{"formula": "the reaction IrCl(CO)3(g) + 2 Al(CH3)3(g) → IrAl(s) + Al(CH3)2Cl(g) + 3 CO(g) + 4 CH3(g)", "xc": "ωB97M(2) with measured sublimation enthalpies and rev-vdW-DF2's formation energy of the solid", "remark": "the same calculation in ωB97M-V missed its lab check", "heat of reaction at 298 K (ΔH) [eV]": 5.78}
{"formula": "dissociation of adsorbed SiBr3CH3 into adsorbed SiBr3 and CH3 on the Si-terminated (112) surface of tetragonal MoSi2", "xc": "RPBE//rev-vdW-DF2", "transition-state energy relative to the gas-phase reactant [eV]": 1.89}
{"formula": "amorphous In-Ga-Zn oxide (In:Ga:Zn = 4:1:1)", "case": "In atom (bonded to 6 O; 3.93 Å from the defect) at interstitial H (charge +1; as a hydroxyl; nearest metals Ga at 2.4 Å, In at 2.7 Å, In at 2.7 Å, Ga at 2.9 Å and Ga at 3.1 Å)", "xc": "r2SCAN", "remark": "such values missed their lab check, which had only other elements; a learned potential made the glass; the sign means little, as η is near 1", "¹¹⁵In NQCC (C_Q) [MHz]": 146, "asymmetry η_Q of the quadrupole coupling tensor": 0.93}
{"formula": "bond scission of adsorbed CH3CH(CH2)OH that gives CH3C(CH2)OH* and H* on nickel (111)", "xc": "RPBE//rev-vdW-DF2", "remark": "not checked against measurements", "Δ_rE for separately adsorbed species [eV]": -0.11}
{"formula": "gaseous Rh(hfac)⁺", "case": "cation of: (hexafluoroacetylacetonato)rhodium", "xc": "ωB97M-V//ωB97X-D3(BJ)", "2S+1 (ground state)": 2}
{"formula": "HfO2", "sg": "Pca21", "case": "Ag substitutional on Hf (AgHf)", "xc": "HSE06", "remark": "the carriers may be the host's own; a charge may not be stable", "highest thermodynamically stable charge state [e]": 1}
{"formula": "intermediate in the aqueous cleavage of the Si-O bond of SiH3-OSiH3 (a cluster model of hydrogen silsesquioxane) by HF2⁻", "case": "3 further explicit waters, etchant at 1 mol/L, associative path; at this point: adduct", "xc": "B3LYP-D4/C-PCM", "distance between the central Si and the leaving O [Å]": 1.819, "d(Si–F) of the new bond [Å]": 1.837, "new bond–leaving group bond angle [°]": 177}
{"formula": "Ir(CO)3 adsorbed on Si-terminated IrSi(011) (axes b < a < c)", "xc": "rev-vdW-DF2", "minimum adsorbate–surface Ir–Si distance [Å]": 2.42, "shortest adsorbate-surface Ir-Ir bond length [Å]": 2.77, "minimum adsorbate–surface C–Ir distance [Å]": 1.97, "minimum adsorbate–surface O–Si distance [Å]": 1.94, "length of the longest Ir-C bond within the adsorbed species [Å]": 2.09, "length of the longest C-O bond within the adsorbed species [Å]": 1.27}
{"formula": "organosilicate glass (SiCOH) with two methyl groups to three Si (modelled as Si27C18O45H54)", "case": "one Xe atom, at one cell's lowest site, centred 2.93 Å from the nearest atom of the undisturbed glass, closest contact Xe to H 3.29 Å, at rest", "xc": "r2SCAN+rVV10", "remark": "the glass is a bond-switching model", "ω_harm of the guest (highest mode, fixed host) [cm-1]": 70, "2nd highest guest harmonic frequency in the frozen-host approximation [cm-1]": 50, "3rd highest harmonic eigenfrequency of the guest with the glass immobilised [cm-1]": 30}
{"formula": "wurtzite AlN:Si with 12.5% cation-site substitution and 4.17% of cation sites vacant for charge compensation", "case": "zero stress, single Al40Si6N48 SQS, monodomain state", "xc": "HSE06", "remark": "the same calculation in r2SCAN+rVV10 missed its lab check", "piezoelectric tensor component d33 [pm/V]": 5.5, "piezoelectric tensor component d31 [pm/V]": -2.1, "piezoelectric tensor component d15 [pm/V]": -2.7, "piezoelectric strain coefficient d33,f of a laterally clamped film, along c [pm/V]": 4.24}
{"formula": "an adatom of F on free-standing monolayer arsenene (buckled honeycomb)", "xc": "rev-vdW-DF2", "remark": "such values missed their lab check", "(0/-1) CTL above the VBM [eV]": 0.86, "(0/-1) CTL below the CBM [eV]": 0.70, "ε(0/-1) − E_vac [eV]": -4.63}
{"formula": "the reaction NHNH* → 2 NH* on Rh(211)", "xc": "harmonic transition-state theory on RPBE//rev-vdW-DF2", "log10 of the forward rate constant in s⁻¹ at 200 °C": 5.9, "log10 of the forward rate constant in s⁻¹ at 300 °C": 7.3, "log10 of the forward rate constant in s⁻¹ at 400 °C": 8.2, "log10 k_b (s⁻¹ per site, unit coverages) at 300 °C": -4.4, "log10 γ at 300 °C, γ = reaction probability per gas-surface collision": 0.0}
{"formula": "gas-phase reaction Hf(OMe)4 + HF → HfF(OMe)3 + MeOH", "xc": "PBE0-D3(BJ)", "remark": "not checked against measurements", "reaction enthalpy change, ΔH_rxn (298 K) [kJ/mol]": -47.0, "reaction entropy ΔS_r (298 K, 1 bar) [J/(mol K)]": 24}
{"formula": "a-InGaZnO (In:Ga:Zn = 1:2:1)", "case": "O atom (bonded to 1 In, 1 Ga and 2 Zn at 1.88 to 2.35 Å), non-defective cell, melt-quench realization 3", "xc": "r2SCAN with semicore states", "remark": "such values missed their lab check; a learned potential made the glass", "¹⁷O quadrupole coupling constant (C_Q) [MHz]": 1.60}
{"formula": "hexagonal BN", "case": "Pt substitutional on B (PtB)", "xc": "r2SCAN+rVV10", "remark": "the spin is unsure", "μ_Pt in the PAW sphere at defect charge state q = -1 [μ_B]": 0.82, "μ_Pt in the PAW sphere at defect charge state q = -2 [μ_B]": 0.46}
{"formula": "cubic AlAs", "case": "F substitutional on As (FAs), best-case growth conditions for incorporation, μ_F = -5.17 eV and μ_As = -1.25 eV with the elemental standard states as zero", "xc": "r2SCAN with HSE06 band edges", "remark": "an unsure finite-size correction; not checked against measurements", "ΔE_f(q = -3) with the Fermi energy at the VBM [eV]": 10.08}
{"formula": "bare Mo(110) slab", "case": "C atom (bonded to 3 H and C; one of 4 alike) of intact adsorbed Si(OEt)4, adsorbate coverage of 0.89 per nm²", "xc": "r2SCAN+rVV10", "remark": "partly dissociated, with a bond stretched by over 18%", "r(C-H) [Å]": 1.09, "C–C bond length [Å]": 1.51, "height above the topmost non-hydrogen atom of the adsorbate-free surface [Å]": 4.5}
{"formula": "wurtzite AlN with In on 8.33% of the cation sites", "case": "stress-free, one quasi-random Al44In4N48 cell", "xc": "r2SCAN+rVV10", "effective coordination number of aluminum": 4.0, "mean bond length at Al sites [Å]": 1.895, "effective coordination number of indium": 4.0, "mean bond length at In sites [Å]": 2.106, "effective coordination number of nitrogen": 3.9, "mean bond length at N sites [Å]": 1.903}
{"formula": "zircon-type HfSiO4", "case": "P substitutional on O (PO), chemical potentials referenced to the elemental phases", "xc": "r2SCAN with HSE06 band edges", "remark": "not checked against measurements", "formation energy with the Fermi level at midgap [eV]": 9.04, "lowest-formation-energy charge state at midgap [e]": 0.00}
{"formula": "Mg2Tl", "sg": "P-62m", "case": "r2SCAN-optimized geometry", "xc": "HSE06", "average carrier speed at the Fermi level [×10⁵ m/s]": 10.3}
{"formula": "the second intermediate in the aqueous cleavage of the Ge-Si bond of Ge(OSiH3)(SiH3)2-SiH3 (a cluster model of SiGe under its native oxide) by F⁻", "case": "3 further explicit waters, etchant at 1 mol/L, associative path; at this point: with the bond broken and a new group on the center", "xc": "B3LYP-D4/C-PCM", "distance between the central Ge and the leaving Si [Å]": 3.995, "d(Ge–F) of the new bond [Å]": 1.880, "new bond–leaving group bond angle [°]": 128}
{"formula": "diamond-cubic Ge", "sg": "Fd-3m", "case": "interstitial C, net spin 0 μB at charge 0 and 1 μB at charge -1", "xc": "HSE06", "remark": "the spin is unsure; a lower electronic state was found; the carrier changes its orbital on the way; one vibration describes it poorly; from an extrapolated curve; such barriers missed their lab check, and real ones can be far lower", "classical electron-capture energy barrier from the crossing of the configuration-coordinate curves, initial charge 0 [eV]": 0.30}
{"formula": "aqueous reaction Si(NH2)F2-NH2 + HF2⁻ (Si–N scission, SiN_x cluster model)", "case": "associative pathway, 3 additional explicit waters, etchant concentration 1 mol/L", "xc": "ωB97M-V/SMD//B3LYP-D4", "remark": "this method missed its lab check", "electronic energy of the third intermediate (an adduct) with respect to the isolated reactants [kJ/mol]": -134.5, "TS4 electronic energy relative to infinitely separated reactants (Si-N bond scission) [kJ/mol]": -87.8, "ΔE_el(separated reactants → product complex) [kJ/mol]": -187.6}
{"formula": "N_O defect in a-In-Zn-O (In/Zn = 1/5)", "case": "site: O, original coordination: 4 Zn (1.94, 1.96, 1.96, 2.03 Å)", "xc": "HSE06 (relaxed in HSE06)", "remark": "a learned potential made the glass; not checked against measurements, and a related check on crystals missed; one site in one model", "(+1/0) CTL below the CBM [eV]": 0.80, "(0/-1) CTL below the CBM [eV]": 0.84, "(+1/-1) CTL above the VBM [eV]": 1.40, "(+1/0) CTL above the VBM [eV]": 1.42, "(0/-1) CTL above the VBM [eV]": 1.38}
{"formula": "ferroelectric Pca21-phase HfO2 with uncompensated V_O (1.56% of O sites)", "case": "Hf32O63 periodic cell, no epitaxial constraint, relaxed lattice", "xc": "r2SCAN+rVV10", "volume per cation site [Å3]": 33.02, "mean anion polar displacement (fluorite reference) [Å]": 0.294}
{"formula": "slab of AlN(0001) passivated with NH2 on ¾ of its uppermost Al atoms and NH3 on the remaining ¼, after one-for-one replacement of NH2 by F to a coverage of 6.0 F/nm²", "case": "1.00 nm² surface cell", "xc": "HSE06//r2SCAN+rVV10", "remark": "the polar slab has an unscreened field", "vacuum potential energy step change from the unmodified surface, relative to the deep-slab potential [eV]": 1.01}
{"formula": "wurtzite GaN", "sg": "P63mc", "case": "Pb on Ga's site, in its lowest form at each charge", "xc": "r2SCAN", "remark": "not checked against measurements", "V_rel (q = -1, E_F = VBM) [Å3]": 18.9, "relaxation volume ΔV_rel of the -1 charge state, Fermi energy at the conduction band edge [Å3]": 13.2, "strain derivative of the defect formation energy, dE_f/dε, for biaxial tension in the (001) plane, q = -1, E_F at the VBM [meV/%]": -292, "dE^f/dε under [100] uniaxial tension, charge state -1, E_F = E_V [meV/%]": -98}
{"formula": "transition state of the gas-phase reaction Si(CH3)3(N(CH3)2) + Si(NH2)(OSiH3)3 → Si(CH3)3(NH2) + Si(OSiH3)3(N(CH3)2)", "case": "singlet path; second reactant: a molecular model of an amino group on oxide; surface modeled: silicon oxynitride", "xc": "ωB97X-D3(BJ)", "absolute value of the imaginary frequency [cm-1]": 76, "Σq_Hirshfeld (atoms of reactant 1) [e]": 0.16}
{"formula": "rock-salt MgO", "case": "Au substitutional on Mg (AuMg)", "xc": "r2SCAN", "Bader charge on Au for defect charge state q = +3 [e]": 1.60, "Bader charge on Au for defect charge state q = +2 [e]": 1.34, "Bader charge on Au for defect charge state q = +1 [e]": 1.05, "Bader charge on Au for defect charge state q = 0 [e]": 0.71, "Bader charge on Au for defect charge state q = -1 [e]": 0.24}
{"formula": "Si2Cl6 adsorbate on the clean (110) surface of tungsten", "case": "coverage 0.88 per nm², reacted: split into SiCl (on W), SiCl2 (on W) and 3 × Cl (on W), 1 Si-Si and 3 Si-Cl bonds opened", "xc": "r2SCAN+rVV10", "remark": "this method missed its lab check; other products may be lower", "reactive adsorption energy from the gas (negative if exothermic) [eV]": -8.04}
{"formula": "cubic GaAs", "case": "Ga vacancy (VGa), charge -2, spin 1/2, about C3v symmetry, nucleus: As with 4 Ga at 2.45 to 2.48 Å, 4.03 Å from the atom with the most spin, mean of 3 alike", "xc": "r2SCAN on HSE06 geometries", "remark": "sensitive to the k-mesh", "quadrupole coupling constant e²qQ/h of ⁷⁵As [MHz]": 8.10, "site spin magnetisation (Voronoi-cell integration) [electrons]": 0.043}
{"formula": "gaseous InClBr2", "case": "name: dibromochloroindium", "xc": "binary-encounter-Bethe (BEB) theory on Hartree-Fock orbitals with an ωB97M-V threshold", "remark": "not checked against measurements", "electron-impact ionisation rate coefficient for Maxwellian electrons at kT = 2 eV [m³/s]": 2.9e-16, "electron-impact ionisation rate coefficient for Maxwellian electrons at kT = 3 eV [m³/s]": 2.8e-15, "electron-impact ionisation rate coefficient for Maxwellian electrons at kT = 5 eV [m³/s]": 2e-14, "electron-impact ionisation rate coefficient for Maxwellian electrons at kT = 10 eV [m³/s]": 1e-13}